r2SCAN+rVV10 run on TiSe2(0001)/Zn2SnO4(101) [spinel (111)] stack (remark: this method failed a lab check: work of separation) finished: work of separation = 0.671 J/m²
r2SCAN+rVV10 run on RbGeI3(110)/MoSe2(0001) stack finished: work of separation = 0.157 J/m², shortest distance across = 3.65 Å, interface dipole = -0.118 eV
r2SCAN+rVV10 run on Fm-3m SrS(100) on Fm-3m CaO(100) finished: work of separation = 0.456 J/m², shortest distance across = 2.69 Å, interface dipole = 0.485 eV
r2SCAN+rVV10 run on F-43m ScPtSb(110) on C2/c LuNbO4(110) finished: work of separation = 1.22 J/m², shortest distance across = 2.05 Å, interface dipole = 1.81 eV
r2SCAN+rVV10 run on P-3m1 CaMg2Sb2(10-11) on P42/mnm TiO2(101), fit 4 finished: work of separation = 1.01 J/m², shortest distance across = 2.01 Å, interface dipole = -0.839 eV
r2SCAN+rVV10 run on YOF(01-12)/LiI(110) stack, fit 3 finished: work of separation = 0.521 J/m², shortest distance across = 1.78 Å, interface dipole = -0.853 eV
r2SCAN+rVV10 run on NiB(010)/ZnGeAs2(100) stack finished: shortest distance across = 2.17 Å, interface dipole = 0.977 eV
r2SCAN with HSE06 band edges run on amorphous ZrO2/AlGa interface (remark: a learned potential made the glass; doubtful) finished: hole barrier = 4.16 eV
an estimate of the branch point (r2SCAN+rVV10) run on InAlSe3 in P61 finished: height of the branch point above the valence-band top = 1.25 eV
r2SCAN+rVV10 run on La2SiO5(010)/KSmS2(10-14) stack finished: work of separation = 0.784 J/m², shortest distance across = 2.22 Å, interface dipole = -0.221 eV
r2SCAN+rVV10 run on P63/mmc Mo2GaC(0001) on P-3m1 SrZn2P2(0001) finished: shortest distance across = 2.54 Å, interface dipole = 0.764 eV
r2SCAN+rVV10 with HSE06 band edges run on hexagonal CdS(10-10)/Ge(111) finished: valence offset (film less substrate) = -2.07 eV, conduction offset (film less substrate) = -0.546 eV; vs experiment: the interface of Ge with CdS: valence band offset = 1.75 eV (Ge's edge is the higher, Ge overlayer on f substrate, photoemission), conduction band offset = 0 eV (in size, amorphous Ge on cleaved CdS, photoemission)
DFT (r2SCAN) run on Er2MgSi2 in P4/mbm, partner: GaN(10-10), face: (2 1 1) finished: work of adhesion to GaN(10−10) by r2SCAN = 2.28 J/m², wetting ratio with GaN(10−10) by r2SCAN = 0.80
r2SCAN+rVV10 run on Rb2S5(001)/HgCdO2(100) stack finished: work of separation = 0.472 J/m², shortest distance across = 2.86 Å, interface dipole = -0.786 eV
r2SCAN+rVV10 with HSE06 band edges run on 2D heterostructure SnS/GeI2 finished: electron barrier from the lower sheet into the upper = 0.650 eV
r2SCAN+rVV10 run on two-layer Ti5P2Te4 (remark: this method failed a lab check: work of separation) finished: work of separation = 0.377 J/m²
DFT (r2SCAN) run on amorphous ZrO2/CuMg interface (remark: a learned potential made the glass; this method failed a lab check: effective work function on HfO₂) finished: effective work function = 3.58 eV
r2SCAN+rVV10 run on HfMo2(100)/Y3TaO7(010) stack (remark: this method failed a lab check: work of separation) finished: work of separation = 2.27 J/m²
r2SCAN+rVV10 run on NiGe(011)/NdCd(100) stack, fit 2 finished: work of separation = 2.96 J/m², shortest distance across = 2.75 Å, contact potential = 1.94 eV
hybrid DFT (HSE06) run on Pb2O3 in P21/c finished: calculated band gap = 2.00 eV
r2SCAN+rVV10 run on NiAs(10-11)/NaScO2(0001) stack (remark: this method failed a lab check: work of separation) finished: work of separation = 0.619 J/m²
r2SCAN+rVV10 run on Ra(110)/FePt(100) stack finished: work of separation = 2.61 J/m², shortest distance across = 3.01 Å, contact potential = -2.40 eV
r2SCAN+rVV10 with HSE06 band edges run on BaZrO3(100)/ZnGa2O4(100) finished: valence offset (film less substrate) = 1.29 eV, conduction offset (film less substrate) = 1.55 eV
r2SCAN+rVV10 run on Au(111)/Ge(111) stack, fit 3 finished: shortest distance across = 2.44 Å, interface dipole = 0.198 eV